First-principles data

Mg₂Sc₂S₃Te₂ (space group P3̄m1, #164) by BEEF-vdW -> electron effective mass 4.31 m_0